DFT results

Compound	System	Method	Remark	Result
amorphous InGaZnO4 (cooled at 3 K/ps)	O atom (neighbours Ga at 1.88 Å (which has 4 O), Zn at 1.93 Å (4 O), Zn at 2.08 Å (4 O), Zn at 2.11 Å (4 O); 2.5 Å from the defect) at an O vacancy (charge +2; the missing O was bonded to 1 In, 1 Ga and 2 Zn; nearest metals Zn at 2.1 Å, In at 2.2 Å, Zn at 2.3 Å, Ga at 2.6 Å and Ga at 3.6 Å)	LAK ΔSCF on r2SCAN geometries	not checked against measurements; a learned potential made the glass; includes a lasting rearrangement of the glass; without the cell's charged background, about 0.2 eV higher per unit of positive charge	ΔE_B(O 1s) with respect to the pristine-film O average 0.07 eV
Ru(0001) whose terrace holds 1.0 F atoms per nm²	etch step *RuOF + *F → RuOF2(g) (the Ru is an adatom, and takes F from the terrace), surface unit cell of 1.01 nm²	r2SCAN+rVV10	the open-shell product is less sure	ΔZPE of reaction with the products at infinite separation -0.02 eV
originally adsorbate-free Si(100) with buckled dimer rows in p(2×2) order, with 6.8 H nm⁻² added by adsorption	surface unit cell of 1.18 nm²	r2SCAN+rVV10	-	number of severed backbonds in the slab cell 0.0
the reaction N2* → 2 N* on Mo(110) precovered with 10.7 F per nm²	1.12 nm² cell	RPBE//rev-vdW-DF2	not checked against measurements; the layer rearranges into a higher form than its reference, and a lower one may exist; the layer has a lower arrangement that the search missed	ΔE_r (each adsorbed species calculated separately) -2.03 eV